DFT results

Compound & Symmetry & System & Method & Work function [eV] \\
\hline
(010)-oriented Cu5GePd6 surface & Cmmm & 18.9 Å film & r2SCAN meta-GGA & 4.84 \\
(0001)-oriented Ir2MgSn2 surface & P-3m1 & 10.8 Å film & DFT (PBEsol) & 4.62 \\